DFT results

According to SevenNet-0+D3(BJ) (machine-learned potential), a freestanding sheet of ZrS₂ (strained +1% along both in-plane axes) has an energy relative to the unstrained structure of 1.971 meV per atom and a mean in-plane stress (σ_xx + σ_yy)/2 (negative in compression) of 0.809 N/m.